LaPt4Zn (space group F-43m, cubic), V_La⁰ defect, supercell of 24 atoms / optB88-vdW / DOS within ~0.4 eV of EF: 0.639 states/eV per atom